DFT results

* OsRuYSb (space group P4/nmm, No. 129): r²SCAN+rVV10 magnetization M 0.0 μB/atom
* Pt<sub>2</sub>Pd<sub>3</sub>Ba (space group P6/mmm, No. 191), wavelength: 633, thickness: 10: PBEsol, from the optical spectrum plasma frequency of the conduction electrons 4.26 eV